Calculated properties

formula	case	theory	remark	calculated energy gap (counting any defect levels) [eV]
wurtzite-structure GaN containing 8.33 at.% beryllium and 8.33 at.% germanium relative to total cations	zero external stress, random alloy modelled by one Ga₄₀Be₄Ge₄N₄₈ SQS	HSE06 on r²SCAN+rVV10 geometries	this method missed its lab check	3.05